First-principles data

formula; space group; functional; ε∞ (r2SCAN)
layered CoLiO2; R-3m; DFT-r2SCAN; 6.00
AlAsCaCdSi; P3m1; DFT-r2SCAN; 13.01
BeGa2Te4; I-4; DFT-r2SCAN; 8.98
TaNCl2; C2/m; DFT-r2SCAN; 4.93
Al2As4CdGe; I-4; DFT-r2SCAN; 10.84
Cu3Ga2LaO12Rh2; Pn-3; DFT-r2SCAN; 20.67
F2Sn; Pbcn; DFT-r2SCAN; 3.32
CsOH·3H2O; P21/c; DFT-r2SCAN; 2.32